First-principles data

| Formula | Symmetry | Method | Average volume per atom [A^3/atom] |
|---|---|---|---|
| Mn₅Ir₇B₃ | P2/m | GGA-PBE | 12.7 |